Calculated properties

compound  space group  case  theory  remark  result  measured
hexagonal Na3Ba3As2Bi  P-62m  -  LDA  -  calculated smallest direct gap 0.595 eV  -
orthorhombic AlPdLu  Pnma  -  HISS  -  atomic volume 19 Å³ per atom  -
tetragonal In2Cu9Ge  P4/mmm  -  r²SCAN  -  atomic volume 13 Å³ per atom  -
tetragonal ordered RhIn0.2Al0.8  P4/mmm  -  PET-OMAD-S (machine-learned potential)  -  wavenumber of the lowest-lying optical phonon at the Brillouin zone centre (negative if imaginary) 65.07 cm-1  -
monoclinic HfBaSb2O8  C2/m  -  HSE  -  calculated smallest direct gap 4.398 eV  -
SrGeCl6  R-3m  -  r²SCAN  -  CBM effective mass 0.41 m₀  -
L21 AlCo2Ti  -  -  MACE-MPA-0 (machine-learned potential)  -  bulk modulus K 196 GPa  -
rhombohedral CuScS2  R-3m  -  mBEEF  doubtful: it includes the strain energy of another functional's geometry  E_f -1.4 eV per atom  -
tetragonal CdLi2SiSe4  I-42m  -  optB86b-vdW+U  -  atomic volume 24 Å³ per atom  -
tetragonal Mn2HfAs2  I4/mmm  +1% biaxial strain in the (110) plane, other dimensions held  MS1  -  density of states N(E) averaged over approximately EF ± 0.2 eV 0.731 states/eV per atom  -
InB5AsSb5  P3m1  -  SevenNet-l3i5 (machine-learned potential)  -  atomic volume 20 Å³ per atom  -
orthorhombic tridymite (SiO2)  C2221  -1% uniaxial strain along [100]  HSEsol  -  calculated energy gap 7.4 eV  unstrained SiO2 (phase not stated): band gap 9.0 eV (indirect)
hexagonal CoTiGe  P63/mmc  -  MACE-MPA-0 (machine-learned potential)  -  Debye temperature derived from elastic moduli 402.2 K  -
monoclinic Cu2SiS3  -  at 2.5 GPa  r2SCAN0  -  atomic volume 17 Å³ per atom  -
monoclinic BiAs3Se6  P21/m  +1.5% biaxial strain in the (001) plane, other dimensions held  GW (G₀W₀@r2SCAN)  -  calculated energy gap 0.9 eV  -
triclinic Pd4Ni4PtFeV2  P1  -  r²SCAN  -  density of states N(E) averaged over approximately EF ± 0.4 eV 0.859 states/eV per atom; spin polarization around the Fermi energy 20.26 %; highest spin moment of any atom 3.434 Bohr magnetons  -
RuGa2  Fddd  +1% biaxial strain in the (001) plane  r²SCAN  -  calculated energy gap 0.3 eV  unstrained RuGa2 (Fddd): optical gap 0.85 eV (298 K)
rhombohedral Zn4Nb  R-3m  -  PET-OMat-S (machine-learned potential)  -  c11 85.18 GPa; c12 119.1 GPa; c13 41.48 GPa; c33 169.9 GPa; c44 2.22 GPa  -
Au2Mg3  R-3m  -  SevenNet-l3i5 (machine-learned potential)  -  E_f -0.3 eV per atom  -
Sn3STe5  P3m1  -  HSE06+D3(BJ)  doubtful: it includes the strain energy of another functional's geometry  E_f -0.1 eV per atom  -
monoclinic W2SrO6  C2/m  -  GGA-PBEsol  -  E_f -2.4 eV per atom  -
orthorhombic GeSi4C  Imm2  -  r²SCAN  -  lattice parameter along the a axis 3.631 Å; b lattice parameter 10.89 Å; lattice parameter c 5.138 Å; mass per unit volume 3.220 g/cc; mean nearest-neighbour (NN) spacing 2.074 Å; shortest Si nearest-neighbour distance 1.895 Å  -
monoclinic SnCuCs2TeSe3  Cm  -  r²SCAN  -  atomic volume 34 Å³ per atom  -
V2Mo5  C2/m  -  r²SCAN  -  E_f -0.1 eV per atom  -